First-principles data

a-Al$_2$O$_3$ (7.2 OH/nm²), reaction [CH3S]* + MoO2Cl2 → Cl* + [CH3S]MoO2Cl at a full inhibitor layer of methanethiol (bound by MeSH + OH* → CH3S* + H2O; 4.5 per nm²), in-plane cell area 1.11 nm²
functional: rev-vdW-DF2//r2SCAN+rVV10
remark: not checked against measurements; an unconfirmed saddle; one patch of a glass that a learned potential made; the slab has a lower form
transition-state energy (relative to the separated reactants): -0.26 eV
activation barrier (from the adsorbed state): 0.72 eV

bare W(110), reaction HfCp(NMe2)3 → C11H22HfN3* + H* (by C-H scission; HfCp(NMe2)3 = (cyclopentadienyl)tris(dimethylamido)hafnium) at a full inhibitor layer of butylamine (bound by BuNH2 → C4H10N* + ½ H2; 6.1 per nm²), less one molecule per cell,, 1.48 nm² cell
functional: rev-vdW-DF2//r2SCAN+rVV10
remark: not checked against measurements; from a constrained structure, not a true saddle; the inhibitors move aside, over an unknown barrier
transition-state energy (relative to the separated reactants): 5.24 eV
activation barrier (from the adsorbed state): 5.88 eV
shift of the transition-state energy by the inhibitor (inhibited less uninhibited surface, each at its best site): 7.91 eV

methylated amorphous SiO$_2$ as a model for SiOCH, with 2.8 Si–CH$_3$ nm⁻² and 1.4 OH nm⁻², reaction O-H* + Ru(chd)(CO)3 → O-Ru(CO)3(chd·H)* (Ru(chd)(CO)3 = tricarbonyl(1,3-cyclohexadiene)ruthenium) at a full inhibitor layer of butylphosphonic acid (bound by BuPO3H2 + OH* → PC4H10O3* + H2O; 0.7 per nm²), in-plane cell area 1.45 nm²
functional: rev-vdW-DF2//r2SCAN+rVV10
remark: not checked against measurements; a higher saddle may lie on the way; an unconfirmed saddle; one patch of a glass that a learned potential made; the slab may have a lower form
transition-state energy (relative to the separated reactants): 2.43 eV
activation barrier (from the adsorbed state): 3.03 eV
shift of the transition-state energy by the inhibitor (inhibited less uninhibited surface, each at its best site): 1.77 eV

Mo (110), bare, reaction Mo(NtBu)2(NMe2)2 → Mo(NtBu)(NMe2)2* + NtBu* (Mo(NtBu)2(NMe2)2 = bis(tert-butylimido)bis(dimethylamido)molybdenum) at a full inhibitor layer of bis(dimethylamino)dimethylsilane (bound by SiMe2(NMe2)2 → SiC6H17N2* + ½ H2; 2.0 per nm²), in-plane cell area 1.54 nm²
functional: rev-vdW-DF2//r2SCAN+rVV10
remark: not checked against measurements; from a constrained structure, not a true saddle; its electronic state is in doubt
transition-state energy (relative to the separated reactants): 5.79 eV
activation barrier (from the adsorbed state): 6.45 eV
shift of the transition-state energy by the inhibitor (inhibited less uninhibited surface, each at its best site): 9.99 eV

a-HfO$_2$ (6.7 OH/nm²), reaction [CHO2]* + HfCp(NMe2)3 → NMe2* + [CHO2]Hf(C5H5)(NMe2)2* (HfCp(NMe2)3 = (cyclopentadienyl)tris(dimethylamido)hafnium) at a full inhibitor layer of HCOOH (bound by HCOOH + OH* → CHO2* + H2O; 6.7 per nm²), less one molecule per cell,, in-plane cell area 1.19 nm²
functional: r2SCAN+rVV10
remark: not checked against measurements; from a constrained structure, not a true saddle; one patch of a glass that a learned potential made; the top may be a constrained point on the way into the layer
transition-state energy (relative to the separated reactants): -0.49 eV

Ru (0001), bare, reaction [C4H10O3P]H* + Ru(EtCp)(dmpd) → [C4H10O3P]Ru(EtCp)* + Hdmpd (Ru(EtCp)(dmpd) = (2,4-dimethylpentadienyl)(ethylcyclopentadienyl)ruthenium) at a full inhibitor layer of butylphosphonic acid (bound by BuPO3H2 → PC4H10O3* + ½ H2; 5.7 per nm²), in-plane cell area 1.57 nm²
functional: optB88-vdW//r2SCAN+rVV10
remark: not checked against measurements; from a constrained structure, not a true saddle; the reference layer relaxed to a lower form
transition-state energy (relative to the separated reactants): 6.49 eV
activation barrier (from the adsorbed state): 7.27 eV

TiN(100) (clean surface), reaction [C2H5O]* + Mo(PhEt)2 → [C2H5O]Mo(PhEt)* + PhEt (Mo(PhEt)2 = bis(ethylbenzene)molybdenum) at a full inhibitor layer of ethanol (bound by EtOH → C2H5O* + ½ H2; 6.7 per nm²), less one molecule per cell,, in-plane cell area 1.78 nm²
functional: r2SCAN+rVV10
remark: not checked against measurements; an unconfirmed saddle
transition-state energy (relative to the separated reactants): 1.67 eV
activation barrier (from the adsorbed state): 2.56 eV

β-Si3N4(0001) with 6.0 OH and 6.0 NH per nm², reaction O-H* + Ru(EtCp)2 → O-Ru(EtCp)* + EtCpH (Ru(EtCp)2 = bis(ethylcyclopentadienyl)ruthenium) at a full inhibitor layer of (dimethylamino)trimethylsilane (bound by SiMe3(NMe2) + H* → SiC3H9* + C2H7N; 2.0 per nm²), 1.50 nm² cell
functional: HSE06-D3(BJ)//r2SCAN+rVV10
remark: not checked against measurements; an unconfirmed saddle; the slab has a lower form
transition-state energy (relative to the separated reactants): 3.00 eV
activation barrier (from the adsorbed state): 3.70 eV
shift of the transition-state energy by the inhibitor (inhibited less uninhibited surface, each at its best site): 2.03 eV

borophosphosilicate glass with three B and two P to 14 Si (modelled as Si28B6P4O75), reaction P=O + HF → P(F)-OH of one molecule with one P=O bond, lowest found in a search over such bonds
functional: PBE0-D3(BJ) on r2SCAN+rVV10 geometries
remark: barely checked against measurements; the glass is a bond-switching model; probably about 0.2 eV too low, to judge by coupled cluster on molecules
transition-state energy (relative to the free gas and the empty glass): 0.19 eV

a-InGaZnO$_4$ (6.9 OH/nm²), reaction [C4H9S]* + Ru(EtCp)2 → EtCp* + [C4H9S]Ru(EtCp) (Ru(EtCp)2 = bis(ethylcyclopentadienyl)ruthenium) at a full inhibitor layer of butanethiol (bound by BuSH + OH* → C4H9S* + H2O; 5.2 per nm²), less one molecule per cell,, in-plane cell area 1.16 nm²
functional: rev-vdW-DF2//r2SCAN+rVV10
remark: not checked against measurements; a lower path may exist; from a constrained structure, not a true saddle; one patch of a glass that a learned potential made; the slab has a lower form
transition-state energy (relative to the separated reactants): 3.85 eV
activation barrier (from the adsorbed state): 4.50 eV

a-SiN:H with 20 at.% H (Si$_{44}$N$_{62}$H$_{26}$ model), reaction Si-N + HF → Si-F + H-N of one molecule with one Si-N bond, one 1.78 Å bond, chosen for its low-lying saddle point, between the attacked Si (bonded to 4 N) and the leaving N (bonded to 1 H and 2 Si, at 112° and 133° to the bond)
functional: rev-vdW-DF2 on r2SCAN+rVV10 geometries
remark: barely checked against measurements; the glass is a bond-switching model; probably about 0.2 eV too low, to judge by coupled cluster on molecules; the highest of 2 saddles; the attacked bond doesn't fully break; a higher saddle may lie on the way
transition-state energy (relative to the free gas and the empty glass): -0.25 eV
activation barrier (from the molecule's lowest state beside the bond): 0.27 eV

amorphous MoO$_3$ with 4.1 OH/nm² (model of the native oxide on Mo), reaction Hf(NMe2)4 → Hf(NMe2)3* + NMe2* (Hf(NMe2)4 = tetrakis(dimethylamido)hafnium) at a full inhibitor layer of acetic acid (bound by AcOH + OH* → C2H3O2* + H2O; 4.1 per nm²), less one molecule per cell,, in-plane cell area 1.46 nm²
functional: optB88-vdW//r2SCAN+rVV10
remark: not checked against measurements; a structure isn't fully relaxed; from a constrained structure, not a true saddle; one patch of a glass that a learned potential made; the reference layer relaxed to a lower form
transition-state energy (relative to the separated reactants): -1.49 eV
shift of the transition-state energy by the inhibitor (inhibited less uninhibited surface, each at its best site): -0.12 eV

Cu (111), bare, reaction [C4H9S]* + Hf(NMe2)4 → NMe2* + [C4H9S]Hf(NMe2)3 (Hf(NMe2)4 = tetrakis(dimethylamido)hafnium) at a full inhibitor layer of butanethiol (bound by BuSH → C4H9S* + ½ H2; 6.1 per nm²), in-plane cell area 1.48 nm²
functional: r2SCAN+rVV10
remark: not checked against measurements; a surface atom is drawn up, over an unknown barrier; an inhibitor lifts off the surface, over an unknown barrier; includes a rearrangement of the surface; the top may be a constrained point on the way into the layer
transition-state energy (relative to the separated reactants): 2.97 eV

Si$_{40}$C$_{44}$H$_{60}$ model of a-SiC:H at 42 at% H, reaction Si-H + H2 → Si-H + H2 of one molecule with one Si-H bond, one 1.48 Å bond sampled as typical, leaving H initially bonded to 1 Si, attacked Si lying 1.48 Å from its H neighbour and 1.85, 1.87 and 1.89 Å from its three C neighbours
functional: PBE0-D3(BJ) on r2SCAN+rVV10 geometries
remark: barely checked against measurements; the glass is a bond-switching model; other bonds change too; probably about 0.2 eV too low, to judge by coupled cluster on molecules
transition-state energy (relative to the free gas and the empty glass): 2.63 eV
activation barrier (from the molecule's lowest state beside the bond): 2.77 eV

a-Ta$_2$O$_5$ (4.7 OH/nm²), reaction O-H* + Hf(NMe2)4 → O-Hf(NMe2)3* + HNMe2 (Hf(NMe2)4 = tetrakis(dimethylamido)hafnium) at a full inhibitor layer of trimethoxy(propyl)silane (bound by Si(nPr)(OMe)3 + H* → SiC5H13O2* + CH4O; 1.6 per nm²), less one molecule per cell,, in-plane cell area 1.27 nm²
functional: ωB97M-V//r2SCAN+rVV10
remark: not checked against measurements; a higher saddle may lie on the way; an unconfirmed saddle; one patch of a glass that a learned potential made; the slab has a lower form
transition-state energy (relative to the separated reactants): -1.37 eV

bare Co(0001), reaction [C2H3O2]* + HfCl4 → Cl* + [C2H3O2]HfCl3* at a full inhibitor layer of acetic acid (bound by AcOH → C2H3O2* + ½ H2; 6.8 per nm²), less one molecule per cell,, 1.47 nm² cell
functional: optB88-vdW//r2SCAN+rVV10
remark: not checked against measurements; from a constrained structure, not a true saddle
transition-state energy (relative to the separated reactants): -2.07 eV
activation barrier (from the adsorbed state): 0.33 eV